First-principles data

formula & symmetry & system & functional & remark & result \\
\hline
Cr$_{2}$ICl$_{2}$Br$_{3}$ & - & isolated sheet & DFT (r2SCAN) & doubtful & hole mass (harmonic mean over directions) 6.024 m_e \\
monoclinic Hf$_{4}$S$_{3}$Se$_{5}$ & No. 8 & isolated sheet, 2L & optB88-vdW & - & hole mass (harmonic mean over directions) 0.195 m_e \\
rhombohedral Zn$_{4}$HgCd$_{3}$Se$_{8}$ & No. 160 & - & r²SCAN+rVV10 & - & hole mass (harmonic mean over directions) 0.205 m_e \\
Sb2S3 & R-3m & sheet, 2 layers & DFT-LDA & doubtful & hole mass (harmonic mean over directions) 0.461 m_e \\
trigonal W$_{2}$MoO$_{9}$ & No. 164 & - & DFT (PBEsol) & doubtful: the gap is so narrow that the bands may be inverted & hole mass (harmonic mean over directions) 1.681 m_e \\
K2SiO3 & Cmcm & - & DFT-LDA & doubtful & hole mass (harmonic mean over directions) 1.516 m_e \\
triclinic VInLi$_{3}$NaO$_{6}$ & No. 1 & - & DFT (PBEsol) & doubtful & hole mass (harmonic mean over directions) 4.648 m_e \\
fergusonite TaYO$_{4}$ & No. 15 & - & DFT (r2SCAN) & - & hole mass (harmonic mean over directions) 1.863 m_e \\
HfSi2O6 & C2 & - & DFT (PBEsol) & - & hole mass (harmonic mean over directions) 3.782 m_e \\
tetragonal SnTiHfSiO$_{8}$ & No. 119 & - & DFT (PBEsol) & - & hole mass (harmonic mean over directions) 1.405 m_e; highest zone-centre vibration of the computed cell 974.2 cm⁻¹ \\
trigonal Zn$_{2}$HgTe$_{3}$ & No. 156 & - & DFT-LDA & doubtful: the gap is so narrow that the bands may be inverted & hole mass (harmonic mean over directions) 0.081 m_e \\
orthorhombic GeS & Pnma & sheet, 4 layers & DFT (r2SCAN) & doubtful & hole mass (harmonic mean over directions) 1.986 m_e \\